Calculated properties

r²SCAN+rVV10 gives Bi<sub>3</sub>AsSe<sub>3</sub> (#11) an occupied As 4p band centre relative to the VBM of -2.41 eV, a 4p-projected electron count per Se site in the occupied bands of 4.5 and an occupied Se 4p band centre relative to the VBM of -2.31 eV.
r²SCAN+U+rVV10 gives TlSrMnBr<sub>6</sub> (#147) an occupied Br 4p band centre relative to the VBM of -1.82 eV.
r²SCAN+rVV10 gives CdThI6 (P-31m) an occupied I 5p band centre relative to the VBM of -1.41 eV.
r²SCAN+rVV10 predicts that CsNaSn<sub>2</sub>I<sub>6</sub> (#146) has an occupied I 5p band centre relative to the VBM of -2.52 eV.